DFT results

| formula | theory | remark | nearest-neighbour distance to Zn at the foot of the step [Å] | QTAIM charge at the foot of the step [e] | magnitude of the Hirshfeld spin moment at the step's foot [Bohr magnetons] |
|---|---|---|---|---|---|
| single Fe adatom at a triangular-microfacet step edge (B step) on the (0001) face of Zn | r2SCAN+rVV10 | a lower site may have been missed; the adatom is metastable, as it's lower once it enters or rearranges the surface | 2.41 | 0.23 | 3.08 |